Computed values

According to DFT (LDA), K2Ba2Hg2BiSb (space group P-4m2, no. 115) (remark: doubtful: it includes the strain energy of another functional's geometry) has an alloy formation enthalpy from the F-43m parent compounds KBaHgBi and KBaHgSb of 0.081 meV/atom.